{"formula": "LiPdZnGe", "sg": "F-43m", "xc": "r2SCAN", "mass per unit volume [g/cc]": 7.40, "E_compound − E_competing phases [meV per atom]": 116, "atomisation energy per atom [eV per atom]": 3.11, "electronic DOS g(EF) [per eV per atom]": 0.25}
{"formula": "Ca3PN", "sg": "R-3c", "xc": "r2SCAN+rVV10", "mass per unit volume [g/cc]": 2.66, "E_compound − E_competing phases [meV per atom]": 10, "atomisation energy per atom [eV per atom]": 4.27}
{"formula": "RbFeSe2", "sg": "I-42d", "xc": "r2SCAN+rVV10", "mass per unit volume [g/cc]": 4.22, "E_compound − E_competing phases [meV per atom]": 89, "atomisation energy per atom [eV per atom]": 3.63}
{"formula": "YNiC", "sg": "I4_1md", "xc": "r2SCAN", "mass per unit volume [g/cc]": 6.62, "E_compound − E_competing phases [meV per atom]": 254, "atomisation energy per atom [eV per atom]": 5.68, "electronic DOS g(EF) [per eV per atom]": 0.63}